r²SCAN on HSE06 geometries gives C on O's site next to N on O's site in alpha-Al2O3 (space group R-3c) (charge +1, spin 1, about C1 symmetry, nucleus: Al with 4 O at 1.75 to 2.18 Å, 1 N at 1.90 Å and 1 C at 2.02 Å, 2.02 Å from the atom with the most spin) (remark: the ground state is unsure; the sign means little, as η is near 1) a quadrupole coupling constant CQ(²⁷Al) of -8.36 MHz.